potassium thallium gallium fluoride K2TlGaF6 [R-3] | r2SCAN+SOC | Eg (r2SCAN+SOC): 4.89 eV